DFT results

At the PBEsol ΔSCF on r2SCAN+rVV10 geometries level, a C atom (in C2H6Al; bonded to 3 H and Al; one of 2 alike) of reacted AlMe3 (split into C2H6Al (on Si) and CH3 (on Si)) on bare Si(111), with adatoms and rest atoms (2×2) (coverage 0.65 per nm²) (remark: not checked against measurements; the real surface's full reconstruction is left out; other products may be lower) shows a core-level C 1s binding-energy shift (relative to C bonded to 3 H and Al in gaseous AlMe3) of -1.88 eV.
At the r2SCAN ΔSCF on r2SCAN+rVV10 geometries level, a C atom (bonded to 3 C and Pt) of intact adsorbed Pt(MeCp)Me3 on amorphous Al2O3 surface with F at an areal density of 7.2 atoms/nm² (surface coverage 0.90 nm⁻²) (remark: not checked against measurements; one small patch, and a learned potential made the glass; the surface is metastable, as it has a lower form) shows a core-level C 1s binding-energy shift (relative to C bonded to 3 C and Pt in gaseous Pt(MeCp)Me3) of 0.78 eV, an initial-state part of the C 1s shift (relative to C bonded to 3 C and Pt in gaseous Pt(MeCp)Me3) of 1.62 eV and a final-state (screening) part of the C 1s shift (relative to C bonded to 3 C and Pt in gaseous Pt(MeCp)Me3) of -0.84 eV.
At the HSE06 ΔSCF on r2SCAN+rVV10 geometries level, a C atom (in a molecule with no bond to the surface; bonded to 3 H and C; one of 4 alike) of intact adsorbed Hf(NEtMe)4 on NH2/NH-terminated β-Si3N4(0001) with 6.0 NH2 nm⁻² and 6.0 NH nm⁻² (surface coverage 0.67 nm⁻²) (remark: not checked against measurements) shows a core-level C 1s binding-energy shift (relative to C bonded to 3 H and C in gaseous Hf(NEtMe)4) of -0.48 eV.
At the r2SCAN ΔSCF on r2SCAN+rVV10 geometries level, a C atom (in C4H10AlO; bonded to 3 H and C; one of 2 alike) of the adsorbed product of the step O-H* + AlMe2(OiPr) → O-AlMe(OiPr)* + CH4 on amorphous SiO2 with 4.1 OH per nm² (coverage 0.69 per nm²) (remark: not checked against measurements; one small patch, and a learned potential made the glass; the surface is metastable, as it has a lower form; the product may have lower forms) shows a core-level C 1s binding-energy shift (relative to C bonded to 3 H and C in gaseous AlMe2(OiPr)) of -0.19 eV, an initial-state part of the C 1s shift (relative to C bonded to 3 H and C in gaseous AlMe2(OiPr)) of 0.32 eV and a final-state (screening) part of the C 1s shift (relative to C bonded to 3 H and C in gaseous AlMe2(OiPr)) of -0.51 eV.
According to HSE06 ΔSCF on r2SCAN+rVV10 geometries, a C atom (in C6H17HfN2O; bonded to 3 H and C; one of 2 alike) of the adsorbed product of the step O-Hf(NEtMe)3* + H2O → O-Hf(NEtMe)2(OH)* + HNEtMe (earlier: Hf(NEtMe)4 binds at O-H and loses NEtMe as HNEtMe) on amorphous HfO2 surface at a coverage of 6.7 OH per nm² (surface coverage 0.84 nm⁻²) (remark: not checked against measurements; one small patch, and a learned potential made the glass; the product may have lower forms) has a core-level C 1s binding-energy shift (relative to C bonded to 3 H and C in gaseous Hf(NEtMe)4) of -0.96 eV.
At the PBEsol ΔSCF on r2SCAN+rVV10 geometries level, a C atom (bonded to O and Co, and to Ir of the surface; one of 2 alike) of intact adsorbed CoCp(CO)2 on Ir(111) surface with a 1/4 ML (2×2) oxygen overlayer in fcc hollow sites (surface coverage 0.98 nm⁻²) (remark: not checked against measurements; at best metastable, as a reacted form is lower; a bond of the surface opens) shows a core-level C 1s binding-energy shift (relative to C bonded to O and Co in gaseous CoCp(CO)2, after adding the adsorbate-free surface's work function) of -1.23 eV.
At the PBEsol ΔSCF on r2SCAN geometries level, Pt_i in 4H-carborundum (4H polytype, charge 0, atom: C with 4 Si at 1.78 to 2.12 Å and 1 Pt at 2.02 Å, 2.0 Å from the defect) (remark: such values missed their lab check) shows a core-level C 1s binding-energy shift (relative to the same site in the perfect crystal) of 0.42 eV and a core-level C 1s binding-energy shift (relative to the mean over C's sites in the perfect crystal) of 0.40 eV.
At the PBEsol ΔSCF on r2SCAN+rVV10 geometries level, a C atom (in C2H6N; bonded to 3 H and N; one of 2 alike) of the adsorbed product of the step Hf(NMe2)4 → Hf(NMe2)3* + NMe2* on bare InAs(110) (coverage 0.64 per nm²) (remark: not checked against measurements; the product may have lower forms) shows a core-level C 1s binding-energy shift (relative to C bonded to 3 H and N in gaseous Hf(NMe2)4, a mean over 8 such atoms) of -1.50 eV.
At the HSE06 ΔSCF on r2SCAN+rVV10 geometries level, a C atom (in C5H7O2; bonded to 3 H and C; one of 2 alike) of reacted acetylacetone (enol) (split into C5H7O2 (on In) and H (on O)) on In2O3(111) (bixbyite, clean surface) (surface coverage 0.56 nm⁻²) (remark: not checked against measurements; other products may be lower) shows a core-level C 1s binding-energy shift (relative to C bonded to 3 H and C in gaseous Hacac, a mean over 2 such atoms) of -0.77 eV.
According to r2SCAN ΔSCF on r2SCAN+rVV10 geometries, a C atom (in C2H5Zn; bonded to 2 H, C and Zn) of the adsorbed product of the step O-H* + ZnEt2 → O-ZnEt* + C2H6 on rutile SnO2(110) hydroxylated to 4.7 terminal OH and 4.7 bridging OH per nm² (surface coverage 0.78 nm⁻²) (remark: not checked against measurements; the product may have lower forms) has a core-level C 1s binding-energy shift (relative to C bonded to 2 H, C and Zn in gaseous ZnEt2) of -0.66 eV, an initial-state part of the C 1s shift (relative to C bonded to 2 H, C and Zn in gaseous ZnEt2) of 0.44 eV and a final-state (screening) part of the C 1s shift (relative to C bonded to 2 H, C and Zn in gaseous ZnEt2) of -1.10 eV.
At the RPBE ΔSCF on r2SCAN+rVV10 geometries level, a C atom (bonded to 3 H and C; one of 4 alike) of intact adsorbed Si(OEt)4 on bare NiSi (010) substrate (Pnma axes, b < a, c) (surface coverage 0.44 nm⁻²) (remark: not checked against measurements; the thin slab distorts; the surface is metastable, as it has a lower form) shows a core-level C 1s binding-energy shift (relative to C bonded to 3 H and C in gaseous Si(OEt)4, after adding the adsorbate-free surface's work function) of -0.28 eV.
According to r2SCAN ΔSCF on r2SCAN+rVV10 geometries, a C atom (in C7H12NOZr; bonded to H, 2 C and Zr; one of 5 alike) of the adsorbed product of the step O-Zr(C5H5)(NMe2)2* + H2O → O-Zr(C5H5)(NMe2)(OH)* + HNMe2 (earlier: ZrCp(NMe2)3 binds at O-H and loses NMe2 as HNMe2) on hydroxylated hexagonal La2O3(0001), with 10.0 OH per nm² (coverage 0.83 per nm²) (remark: not checked against measurements; one of several forms of this termination; the surface is metastable, as it has a lower form; the product may have lower forms; a little less sure, as it converged slowly) has a core-level C 1s binding-energy shift (relative to C bonded to H, 2 C and Zr in gaseous ZrCp(NMe2)3) of -1.71 eV and a final-state (screening) part of the C 1s shift (relative to C bonded to H, 2 C and Zr in gaseous ZrCp(NMe2)3) of -0.79 eV.
At the PBEsol ΔSCF on r2SCAN+rVV10 geometries level, a C atom (in C8H25HfN4; bonded to 3 H and N; C-N 1.44 Å; one of 6 alike) of reacted Hf(NMe2)4 (turned into C8H25HfN4 (with H from the slab, on O)) on Si0.5Ge0.5(100) slab with one Si-bound OH and one Ge-bound H per dimer, alternating between the two sides of the row (surface coverage 0.82 nm⁻²) (remark: not checked against measurements; one random arrangement of the alloy; other products may be lower) shows a core-level C 1s binding-energy shift (relative to C bonded to 3 H and N in gaseous Hf(NMe2)4, a mean over 8 such atoms) of -0.68 eV.
At the RPBE ΔSCF on r2SCAN+rVV10 geometries level, a C atom (bonded to H and 2 C, and to 3 Co of the surface) of intact adsorbed Pt(MeCp)Me3 on adsorbate-free Co(0001) (surface coverage 1.19 nm⁻²) (remark: not checked against measurements; at best metastable, as a reacted form is lower) shows a core-level C 1s binding-energy shift (relative to C bonded to H, 2 C and Pt in gaseous Pt(MeCp)Me3, 1.41, 1.43 and 2.33 Å from its heavy neighbours, after adding the adsorbate-free surface's work function) of -0.05 eV.
At the PBEsol ΔSCF on r2SCAN+rVV10 geometries level, a C atom (in C3H9Si; bonded to 3 H and Si; one of 3 alike) of reacted SiMe3Cl (split into C3H9Si (on O) and Cl (on Pt)) on Pt(111) surface with a 1/4 ML (2×2) oxygen overlayer in fcc hollow sites (surface coverage 0.94 nm⁻²) (remark: not checked against measurements; other products may be lower) shows a core-level C 1s binding-energy shift (relative to C bonded to 3 H and Si in gaseous SiMe3Cl, after adding the adsorbate-free surface's work function) of -1.11 eV.
At the RPBE ΔSCF on r2SCAN+rVV10 geometries level, a C atom (in C2H6Al; bonded to 3 H and Al; C-Al 1.99 Å) of the adsorbed product of the step O-H* + AlMe3 → O-AlMe2* + CH4 on O-terminated TiN(111) (1 ML of O on the sites of the next N layer, with H on one third of the O atoms) (surface coverage 1.08 nm⁻²) (remark: not checked against measurements; an idealized termination; the product may have lower forms; the hole is probably overscreened in this small cell) shows a core-level C 1s binding-energy shift (relative to C bonded to 3 H and Al in gaseous AlMe3, after adding the adsorbate-free surface's work function) of -1.98 eV.
According to r2SCAN ΔSCF on r2SCAN+rVV10 geometries, a C atom (bonded to H and 2 C; one of 3 alike) of intact adsorbed pyridine on β-Ga2O3 (010) surface without adsorbates (surface coverage 0.73 nm⁻²) (remark: not checked against measurements; the surface is metastable, as it has a lower form) has a core-level C 1s binding-energy shift (relative to C bonded to H and 2 C in gaseous pyridine, a mean over 3 such atoms) of 0.72 eV, an initial-state part of the C 1s shift (relative to C bonded to H and 2 C in gaseous pyridine, a mean over 3 such atoms) of 1.95 eV and a final-state (screening) part of the C 1s shift (relative to C bonded to H and 2 C in gaseous pyridine, a mean over 3 such atoms) of -1.23 eV.
According to HSE06 ΔSCF on r2SCAN+rVV10 geometries, a C atom (in C4H10AlO; bonded to 3 H and C; one of 2 alike) of the adsorbed product of the step O-H* + AlMe2(OiPr) → O-AlMe(OiPr)* + CH4 on amorphous Ta2O5 surface at a coverage of 4.7 OH per nm² (surface coverage 0.79 nm⁻²) (remark: not checked against measurements; one small patch, and a learned potential made the glass; the surface is metastable, as it has a lower form; the product may have lower forms) has a core-level C 1s binding-energy shift (relative to C bonded to 3 H and C in gaseous AlMe2(OiPr)) of -0.95 eV.
According to HSE06 ΔSCF on r2SCAN+rVV10 geometries, a C atom (in C2H3O2; bonded to 3 H and C) of reacted acetic acid (split into C2H3O2 (on Ti) and H (on O)) on bare (110)-oriented surface of rutile-structured TiO2 (surface coverage 0.87 nm⁻²) (remark: not checked against measurements; other products may be lower) has a core-level C 1s binding-energy shift (relative to C bonded to 3 H and C in gaseous AcOH) of -0.29 eV.
At the PBEsol ΔSCF on r2SCAN+rVV10 geometries level, a C atom (bonded to 3 H and N; one of 4 alike) of intact adsorbed Hf(NEtMe)4 on bare (-111) surface of monoclinic ZrO2 (surface coverage 0.75 nm⁻²) (remark: not checked against measurements) shows a core-level C 1s binding-energy shift (relative to C bonded to 3 H and N in gaseous Hf(NEtMe)4, a mean over 4 such atoms) of -0.81 eV.
At the PBEsol ΔSCF on HSE06 geometries level, a C atom (bonded to 3 Si at 1.80 to 1.85 Å; 1.6 Å from the defect's centre; 0.9 Å into the 4H-SiC from the interface at the C face (000-1) of 4H-SiC) at interstitial H (charge -1; 0.5 Å into the amorphous SiO2 from the interface at the C face (000-1) of 4H-SiC) in a stack of nitrided SiO2 layer on the basal faces of 4H-SiC (remark: atoms' shifts narrowly missed their lab check; one small model of the interface; its carriers may lie in a trap of the stack's own; the H stays a proton, with its electrons on the stack's own atoms) shows a core-level C 1s binding-energy shift (relative to the same atom without the defect) of -3.54 eV, an initial-state part of the C 1s shift (relative to the same atom without the defect) of -3.36 eV and a final-state (screening) part of the C 1s shift (relative to the same atom without the defect) of -0.18 eV.
At the RPBE ΔSCF on r2SCAN+rVV10 geometries level, a C atom (bonded to 2 H and 2 C) of intact adsorbed (3-aminopropyl)triethoxysilane on Ru(0001) with 1 ML of H in fcc sites (surface coverage 0.63 nm⁻²) (remark: not checked against measurements; at best metastable, as a reacted form is lower; the hole is probably overscreened in this small cell) shows a core-level C 1s binding-energy shift (relative to C bonded to 2 H and 2 C in gaseous APTES, after adding the adsorbate-free surface's work function) of 0.04 eV.
At the r2SCAN ΔSCF on r2SCAN+rVV10 geometries level, a C atom (in C4H10AlO; bonded to H, O and 2 C) of the adsorbed product of the step O-H* + AlMe2(OiPr) → O-AlMe(OiPr)* + CH4 on hydroxylated (0001) slab of wurtzite ZnO (bridging OH: 5.6 nm⁻²) (surface coverage 0.92 nm⁻²) (remark: not checked against measurements; the slab has an unscreened polarization field; the product may have lower forms) shows a core-level C 1s binding-energy shift (relative to C bonded to H, O and 2 C in gaseous AlMe2(OiPr)) of -2.07 eV, an initial-state part of the C 1s shift (relative to C bonded to H, O and 2 C in gaseous AlMe2(OiPr)) of -0.85 eV and a final-state (screening) part of the C 1s shift (relative to C bonded to H, O and 2 C in gaseous AlMe2(OiPr)) of -1.22 eV.
At the RPBE ΔSCF on r2SCAN+rVV10 geometries level, a C atom (bonded to H and 2 C, and to Mo of the surface; C-C 1.44 to 1.47 Å, C-surface Mo 2.17 Å; one of 3 alike) of intact adsorbed NiCp2 on adsorbate-free Mo(110) (surface coverage 0.89 nm⁻²) (remark: not checked against measurements; partly dissociated, with a bond stretched by over 18%; at best metastable, as a reacted form is lower) shows a core-level C 1s binding-energy shift (relative to C bonded to 4 H in gaseous CH4, after adding the adsorbate-free surface's work function) of -2.45 eV.
According to HSE06 ΔSCF on r2SCAN+rVV10 geometries, a C atom (bonded to 3 H and Al; C-Al 1.97 Å) of intact adsorbed AlMe2Cl on AlN(10-10), with one NH2 on each top Al and one H on each top N (coverage 1.08 per nm²) (remark: not checked against measurements) has a core-level C 1s binding-energy shift (relative to C bonded to 3 H and Al in gaseous AlMe2Cl) of -2.32 eV.